Calculated properties

When an In_Al center (site 1 of 3) in RhCo₅Al₆ in P4/mmm (1 in every 24 substituted) is calculated with DFT-r2SCAN, the mean density of states in a window of roughly ±0.4 eV centred on EF is 0.456 states/eV per atom.

When Ta substituting for Hf in Hf2ZrNi in P4/mmm (1 in 16) is calculated with HISS, the mean density of states in a window of roughly ±0.4 eV centred on EF is 0.771 states/eV per atom.